Simulation summary

formula & system & method & remark & per-cell infrared absorption intensity for light polarized normal to the surface [km/mol] \\
\hline
hydroxylated (101) face of α-cristobalite SiO₂ with 4.9 OH nm⁻² present as single silanols & band of the Mo-O stretch of O bonded to Mo and Si (mixed with the Si-O stretch of O bonded to Mo and Si; one mode per cell) at the reacting site after the step O-MoCl4* + H2O → O-MoCl3(OH)* + HCl (earlier: MoCl5 binds at O-H and loses Cl as HCl), 1.6 nm² cell & r²SCAN+rVV10 & not checked against measurements; the product may have lower forms & 340 \\
otherwise H-covered Si(001)-2×1 & band of the antisymmetric deformation of CH3 bonded to Ge (2 modes per cell) at the reacting site after the step SiH3CH3(g) → SiH3* + CH3* (at the two atoms of one dimer (bare Ge and bare Ge)), 2.4 nm² cell & r²SCAN+rVV10 & not checked against measurements; this method's intensities are noisy on Si and Ge, and weak ones by twofold or more; the product may have lower forms & 1.7 \\